At the DFT-r2SCAN level, substitutional Co on the Ti site in anatase (titanium(IV) oxide) shows a r$_{min}$(Co–O), charge state q = +4 of 1.75 Å, a displacement of Co from the lattice site in charge state +4 of 0.25 Å, a r$_{min}$(Co–O), charge state q = -2 of 1.97 Å and a displacement of Co from the lattice site in charge state -2 of 0.04 Å.

According to DFT-HSE06, Co on Nb's site in B-Nb2O5 (C2/c) has a r$_{min}$(Co–O), charge state q = -2 of 1.77 Å, a displacement of Co from the lattice site in charge state -2 of 0.10 Å, a r$_{min}$(Co–O), charge state q = -3 of 1.99 Å and a displacement of Co from the lattice site in charge state -3 of 0.15 Å.